First-principles data

At the r2SCAN+rVV10 with HSE06 band edges level, the Au(100) [Fm-3m]/CsGeI3(11-20) [R3m] contact (remark: this method failed a lab check: a barrier's change between two metals on one substrate) shows a Schottky barrier to the conduction band of 1.35 eV and a Schottky barrier to the valence band of -0.285 eV.
At the r2SCAN+rVV10 with HSE06 band edges level, P63/mmc AuSn(10-10) on Fm-3m NaBr(100), fit 2 (remark: this method failed a lab check: a barrier's change between two metals on one substrate) shows a Schottky barrier to the conduction band of 2.14 eV and a Schottky barrier to the valence band of 3.20 eV.